First-principles data

[r2SCAN+rVV10//rev-vdW-DF2] Al(CH3CH(CH2)CH3)3 adsorbed on Al/Sc-terminated Al3Sc(111) precovered with 2.0 Me-amd per nm², 2.03 nm² cell, Me-amd: N,N'-dimethylacetamidinate (remark: the same calculation in rev-vdW-DF2 missed its lab check on clean surfaces): ΔE_ads (negative for stable adsorption) = -0.66 eV, E_ads − E_ads(clean surface), positive if weaker = 0.93 eV
[hybrid DFT (HSE06)] B-Nb2O5 (C2/c), W_i center, with the pure elements as reservoirs (remark: a lower state may be missing; an unsure finite-size correction; the guest may have taken a host atom's site; a hybrid suits this metal reservoir poorly; not checked against measurements): formation energy with the Fermi level at midgap = -5.14 eV, equilibrium charge state for a mid-gap Fermi level = 6 e, defect formation energy at the valence band maximum (q = +6) = -17.39 eV
[HSE06 on r2SCAN+rVV10 geometries] wurtzite-type AlN with magnesium substituted on 16.7% and silicon on 16.7% of the cation sites, (0001) film at -1% biaxial strain, one quasi-random Al32Mg8Si8N48 cell, uniform polarization reversal through the layered hexagonal structure: theoretical energy band gap (at the transition state) = 4.35 eV
[DFT (r2SCAN)] 2H-MoS2, nearest-neighbor C_S–C_S pair, 2H polytype, at the measured lattice, charge 0, D3h symmetry, atom: the other of the defect's two C, with 1 C and 3 Mo as neighbours: ωE (stiffest axis, all other atoms clamped) = 647 cm^-1, Einstein wavenumber along the intermediate principal axis (all other atoms fixed) = 644 cm^-1, single-atom vibrational frequency in the softest direction with all other atoms frozen = 600 cm^-1
[HISS] cubic In2O3, nearest-neighbor Va_O–N_O pair, net spin 0 μB at charge +3 and 1 μB at charge +2, in a metastable form at charge +2 (remark: one charge is never the lowest (negative U); the pair isn't bound at some charges; such values missed their lab check): vertical defect-to-conduction-band transition energy, initial charge +2 = 1.21 eV
[optB88-vdW//rev-vdW-DF2] WBr5 adsorbed on the silicon-terminated (112) face of tetragonal WSi2 already carrying 14.5 silicon adatoms per square nanometer, 1.24 nm² cell (remark: the same calculation in rev-vdW-DF2 missed its lab check on clean surfaces; it may split as it lands; the search may have missed a lower arrangement of the layer): ΔE_ads (negative for stable adsorption) = -3.31 eV, E_ads − E_ads(clean surface), positive if weaker = 0.07 eV
[PBEsol ΔSCF on r2SCAN+rVV10 geometries] clean (110)-oriented GaAs surface, surface Ga atom (bonded to 3 As, and to F of the adsorbate; 0.3 Å below the adsorbate-free surface's top heavy atom; one of 4 alike) beside reacted SF6 (split into F3S (with no bond to the surface) and 3 × F (on Ga)), coverage 0.74 per nm² (remark: its lab check passed, but had no case like this; other products may be lower): binding energy offset of the gallium 2p3/2 photoemission peak from the substrate's own peak = 0.35 eV
[LAK on r2SCAN geometries] amorphous In-Zn oxide (In:Zn = 1:5), O atom (bonded to 4 Zn at 1.93 to 2.10 Å), defect-free, quenched sample 6 (remark: such values missed their lab check; a learned potential made the glass): ¹⁷O quadrupole coupling constant (C_Q) = -2.41 MHz
[r2SCAN on r2SCAN+rVV10 geometries] pristine NiSi(010) in the Pnma setting with b as the smallest lattice parameter, surface Si atom (bonded to 4 Ni and Si, and to C of the adsorbate; 0.2 Å above the adsorbate-free surface's top heavy atom) beside intact adsorbed HCHO, coverage 0.89 per nm² (remark: the thin slab distorts; the surface is metastable, as it has a lower form): net Bader charge of the silicon atom in the ground state = 0.85 e, atoms-in-molecules (AIM) charge on Si with the core vacancy present and its charge counted = -0.11 e
[r2SCAN on r2SCAN+rVV10 geometries] HfS2 (P-3m1) with N replacing 2.08% of the S atoms, i.e. 6.2×10²⁰ N atoms per cm³, bulk layered crystal, periodic array of neutral dopants, at the undoped r2SCAN+rVV10 lattice, no spin-orbit coupling (remark: not checked against measurements): rigid-band EV − EF of the undoped host at the same hole density = 0.126 eV, rigid-band density of states at the Fermi level of the undoped host at the same hole concentration = 5.1e+21 per eV per cm³
[DFT-PBEsol] Pt (Fm-3m), Co on Pt's site at the 1/2⟨110⟩ 60° dislocation, Burgers vector 1/2⟨110⟩, line along ⟨110⟩, glide plane (111), one defect per 8.3 Å of line: Co nearest-neighbour distance at the dislocation core = 2.66 angstrom, Löwdin Q(Co), core site = 0.50 e, Hirshfeld moment on the Co atom at the dislocation core = 2.05 μB, distance of the lowest-energy site from the dislocation core centre = 5.3 angstrom, excess Voronoi volume of its most stable site in the clean dislocation core = -1.1 %
[hybrid DFT (HSE06)] interstitial O near the a-SiO2/a-InGaZnO4 interface in structure model 2, 4.0 Å into the amorphous InGaZnO4 from interface 2, bonded to 2 In + 1 Zn at charge +1, bonded to 2 In + 1 Zn at charge -2 (remark: one site in one model; the defect moves or rebonds away from this site): total spin magnetic moment (q = 0) = 0.00 μB, nearest-neighbour distance of the O atom (O–Zn), q = 0 = 1.969 angstrom, IAO charge of the O atom, charge state 0 = -0.97 e
[DFT (r2SCAN)] wurtzite ZnO with Cd on 25% of the cation sites, (0001) film at 0% biaxial strain, one quasi-random Zn36Cd12O48 cell, single domain (remark: the same calculation in r2SCAN+rVV10 missed its lab check): substrate-clamped piezoelectric constant d33,f in the out-of-plane direction = 7.56 pm/V
[optB88-vdW//rev-vdW-DF2] the reaction CH3OH* → CH3* + OH* on Mo/Si-terminated tetragonal MoSi2(110) (remark: not checked against measurements): ΔE_rxn (species adsorbed separately) = -0.75 eV
[DFT (r2SCAN)] amorphous In-Ga-Zn-O (In:Ga:Zn = 1:4:1), Ga atom (bonded to 4 O; 2.76 Å from the defect) at interstitial H (charge -1; as H on metal; nearest metals Ga at 1.8 Å, In at 1.9 Å, Ga at 2.8 Å, Ga at 3.0 Å and Zn at 3.2 Å) (remark: such values missed their lab check; a learned potential made the glass; usually not the lowest form at this charge): quadrupole interaction constant C_Q of the ⁷¹Ga nucleus = 13.3 MHz, quadrupolar asymmetry parameter ηQ = 0.82
[DFT (r2SCAN)] a-In-Ga-O (cation ratio In:Ga = 2:1), In atom (bonded to 6 O; 3.99 Å from the defect) at interstitial H (charge -1; as H on metal; nearest metals In at 1.8 Å, In at 1.9 Å, In at 2.9 Å, In at 3.0 Å and Ga at 3.7 Å) (remark: not checked against measurements; a learned potential made the glass; usually not the lowest form at this charge; without the cell's charged background, about 0.2 eV higher per unit of positive charge; with the core hole its sign may differ): initial-state ΔBE(In 1s) vs. the In mean in the defect-free film = -0.10 eV, initial-state chemical shift of the In 1s XPS binding energy from the same atom's defect-free value = -0.34 eV